LDA predicts that Zr2FeSe2S2 [#8] (+1% biaxial strain in the (001) plane, other dimensions held) has a largest atomic spin magnetic moment of 2.455 μB.
HSE06@PBE gives MgZn5S6 [#146] a computed energy gap of 3.56 eV.
SevenNet-0 (machine-learned potential) gives ordered CaZr0.5Ti0.5O3 [#123] (remark: without LO-TO splitting) a highest-frequency Γ mode without LO–TO splitting of 801 cm^-1.
PBE predicts that Fe2PtPd [P4/mmm] (spins alternating (001) planes) has a lattice constant a of 2.752 Å, a unit-cell parameter c of 7.345 Å, a mass density of 12.34 g/cc and a mean nearest-neighbour (NN) spacing of 2.674 Å.
PBEsol gives NaCl-type mercuric sulfide a second-order elastic constant C44 of 24.34 GPa, a Poisson's ratio ν_H in the Hill approximation of 0.379, a longitudinal acoustic velocity (polycrystalline average) of 3.432 km/s, a polycrystalline transverse sound velocity of 1.513 km/s and a Debye temperature derived from elastic moduli of 185.9 K. In experiments on HgS (cinnabar, P3121), the longitudinal speed of sound is 2.4 km/s and the transverse speed of sound is 1.27 km/s. In experiments on HgS (phase not stated), the Debye temperature is 152 K (calorimetric, extrapolated to 0 K).
SevenNet-l3i5+D3(BJ) (machine-learned potential) predicts that ordered Sc0.5In0.5N [#166] has an atomic volume of 12.0 Å^3/atom.
PBEsol gives LiScSTe [#25] (-3% biaxial strain in the (001) plane) (remark: without LO-TO splitting) a highest-frequency Γ mode without LO–TO splitting of 449 cm^-1.
WC gives tin(IV) sulfide [#227] (+2% uniaxial strain along [110]) a computed E_g^dir of 1.157 eV. In the lab, unstrained SnS2 (CdI2 type, P-3m1) shows a smallest direct gap of 2.88 eV (single crystal, forbidden direct transitions, optical absorption).
CHGNet 0.3.0 (machine-learned potential) predicts that ordered Mg0.75Cd0.125Zn0.125Se [#65] (-0.5% biaxial strain in the (100) plane) has an atomic volume of 20.9 Å^3/atom.
PBE gives LaLuO3 [P3m1] a hole effective mass (harmonic mean over directions) of 1.188 m_e.
optB88-vdW predicts that TaNiSi [#216] has a minimum optical phonon frequency ω_min at the Γ point (imaginary modes negative) of 226.5 cm^-1.
LDA gives α-quartz silicon dioxide (at 1.5 GPa) a minimum optical phonon frequency ω_min at the Γ point (imaginary modes negative) of 133.5 cm^-1, a mean clamped-ion dielectric constant of 2.585, a long-wavelength index of refraction (isotropic average) of 1.608 and a Δn (n_e − n_o) of 0.011. Experimentally, SiO2 (quartz, P3121) at ambient pressure has a refractive index of 1.553 (at 589.3 nm, 293 K) and a size of the birefringence of 0.009 (amethyst quartz). Experimentally, SiO2 (α-quartz, P3121) at ambient pressure has an electronic permittivity of 2.4.